Compound  Space group  Case  Method  Result  expt.
La5CS4  C2/m  -  DFT (r2SCAN)  D_calc 5.59 g cm⁻³; ΔE vs. competing phases 5 meV atom⁻¹; atomisation energy per atom 5.92 eV per atom; DOS at the Fermi level 0.37 per eV per atom  -
Y3Sb2Te  P-3m1  -  Ziman's formula (on r2SCAN's electron-phonon coupling, with PBEsol's spin-orbit correction)  temperature coefficient of the phonon-limited resistivity at 300 K (r2SCAN, with any spin-orbit correction) 0.353 % per K  -
monoclinic Sc₂Mo  P2₁/m  no spin  DFT (r2SCAN)  D_calc 4.98 g cm⁻³; atomisation energy per atom 4.37 eV per atom; DOS at the Fermi level 1.143 per eV per atom  -
(11-20)-oriented rhombohedral tricalcium aluminate surface  R-3  -  DFT (r2SCAN)  surface energy per unit area 1.3 J/m2  -
orthorhombic Ba₂AuCd₅  Cmcm  -  DFT (r2SCAN)  D_calc 7.42 g cm⁻³; ΔE vs. competing phases 24 meV atom⁻¹; atomisation energy per atom 2.01 eV per atom; DOS at the Fermi level 0.60 per eV per atom  -
(110)-oriented cubic V₃Re surface  Fm-3m  -  DFT (r2SCAN)  electron work function 4.8 eV  -
orthorhombic ErNiAl₄  Cmcm  -  DFT (r2SCAN)  D_calc 5.52 g cm⁻³; ΔE vs. competing phases 0 meV atom⁻¹; DOS at the Fermi level 0.31 per eV per atom  -
PtSnO4  P2/m  -  DFT (r2SCAN)  shear modulus μ 92 GPa; Young's modulus E 241 GPa  -
TiNi3Al2  P-3m1  -  DFT (r2SCAN)  magnetic moment 0.0 Bohr magnetons per atom  -
rutile (titanium dioxide)  -  element: Ti  harmonic phonons in HSE06 (as a correction to r2SCAN's)  minimum Γ-point optical mode frequency with the HSE06 hybrid functional (imaginary modes negative) 75 1/cm; maximum HSE06 phonon frequency at Γ (no NAC) 828 1/cm; HSE06 frequency of the lowest cell-doubling zone-boundary mode (imaginary modes shown as negative) 47 1/cm; highest HSE06 phonon frequency 835 1/cm  highest zone-centre phonon 826 cm⁻¹ (rutile, B2g, highest Raman-active mode)
Ba3CaTiWO9  P63mc  -  MPB, on r2SCAN with the gap of HSE06  lower wavelength bound of a waveguide's anomalous-dispersion regime 634 nm  -
tetragonal TiWCu  P4/nmm  -  DFT-LDA  bulk elastic modulus 213 GPa  -